Calculated properties

Formula & Case & Functional & Remark & Result \\
\hline
hydroxylated monoclinic HfO2(-111), with 2.3 terminal OH and 2.3 bridging OH per nm² & surface O atom (bonded to 2 Hf, and to Hf of the adsorbate; 0.7 Å below the adsorbate-free surface's top heavy atom) beside the adsorbed product of the step O-H* + O-Hf(C5H5)(NMe2)2* → (O)2Hf(C5H5)(NMe2)* + HNMe2 (earlier: HfCp(NMe2)3 binds at O-H and loses NMe2 as HNMe2), coverage 0.76 per nm² & r2SCAN+rVV10 & the product may have lower forms & shortest bond length O-Hf 2.04 Å; longest bond length O-Hf 2.14 Å; bond length O-Hf (to the adsorbate) 2.06 Å \\
clean copper (111) surface & reaction [C6H12S]H* + RuO4 → [C6H12S]ORuO2(OH)* at a full inhibitor layer of hexanethiol (bound by HexSH → C6H13S* + ½ H2; 6.1 per nm²), lateral cell area: 1.48 nm² & r2SCAN+rVV10 & not checked against measurements; the top may be a constrained point on the way into the layer & transition-state energy (relative to the separated reactants) 0.69 eV \\
Co(Me-amd)2 adsorbed on Co(0001) & Me-amd: N,N'-dimethylacetamidinate & RPBE//rev-vdW-DF2 & the same calculation in rev-vdW-DF2 missed its lab check & adsorption energy (negative if bound) 0.11 eV; formation energy (against Co(s), CH4(g), NH3(g) and H2(g)) 12.36 eV \\
dissociation of CH3CH2CH* into CH3CH2C* and H* on Si-terminated hexagonal MoSi2(10-11) & - & r2SCAN+rVV10//rev-vdW-DF2 & not checked against measurements & reaction energy (each species adsorbed separately) 0.15 eV \\
underdense amorphous InGaZnO4 of density 5.53 g/cm³ & O atom (bonded to 1 In, 1 Ga and 1 Zn; 2.96 Å from the defect) at an O vacancy (charge 0; the missing O was bonded to 2 In, 1 Ga and 1 Zn; nearest metals Ga at 1.4 Å, Zn at 1.6 Å, In at 2.5 Å, In at 2.9 Å and Ga at 3.1 Å) & r²SCAN & not checked against measurements; a learned potential made the glass; with the core hole its sign may differ & initial-state O 1s binding-energy shift (relative to its element's mean in the defect-free film) -0.10 eV; initial-state O 1s binding-energy shift (relative to the same atom without the defect) 0.14 eV \\
amorphous SiO2 with a methylated surface, used as a model of SiOCH, having 2.8 Si-CH3 and 1.4 OH per square nanometer & reaction OH* + FC6H4NH2 → C6H5FN* + H2O, lateral cell area: 1.45 nm² & r2SCAN+rVV10 & one patch of a glass that a learned potential made; the slab may have a lower form & Bader charge of the reacting Si atom at the transition state 3.32 e; Bader charge of the reacting O atom at the transition state -1.29 e; Bader charge of the reacting N atom at the transition state -1.46 e; Bader charge of the reacting H atom at the transition state 0.57 e \\
AuCd-type IrMo & (011)-oriented single crystal, current direction [100], completely diffuse boundary scattering at the surfaces & r2SCAN + a Boltzmann size-effect model & not checked against measurements; its bulk resistivity comes from a calculation that missed its lab check; the phonons aren't converged & square-wire resistivity at 295 K (5 nm wide) 22.7 μΩ cm; square-wire resistivity at 295 K (10 nm wide) 17.2 μΩ cm; square-wire resistivity at 295 K (20 nm wide) 14.2 μΩ cm \\
cleavage of chlorine from surface-bound SiCl3I, with SiCl2I and Cl both staying adsorbed, on tetragonal WSi2(112) terminated by silicon & - & optB88-vdW//rev-vdW-DF2 & not checked against measurements & reaction energy (each species adsorbed separately) -1.57 eV \\